DFT results

crystal	symmetry	system	functional	surface energy [J/m²]
YCoGe	Pnma	(001) surface, ending in Y over Ge	r²SCAN	1.6
CaTiF6 (110) surface	Fm-3m	terminated by 2 F, with CaTiF2 beneath	r²SCAN	0.6
ZnB2O4	C2/c	(010) surface, ending in Zn over 2 O	r²SCAN	0.8
Sc3Ir4Al (011) surface	Pmmm	terminated by a half layer of IrAl, with ScIr beneath	r²SCAN	2.4